Calculated properties

AM05 predicts that neutral antisite Al on the Mo sublattice in Al₅Mo (space group No. 182) (48-atom supercell, Mo-rich conditions) (remark: doubtful: it includes the strain energy of another functional's geometry) has a defect formation energy of 2.73 eV.